{"compound": "Al,Y-codoped polar orthorhombic (Pca2_1) HfO2 with Al on 6.25% and Y on 6.25% of the cation sites and compensating vacancies on 3.12% of the O sites", "system": "σ = 0, single SQS configuration, Hf28Al2Y2O62", "method": "r2SCAN+rVV10", "remark": "the polar phase is strongly distorted", "average QTAIM atomic charge of Al [e]": 2.59, "average QTAIM atomic charge of Hf [e]": 2.72, "average QTAIM atomic charge of Y [e]": 2.26, "average QTAIM atomic charge of O [e]": -1.39}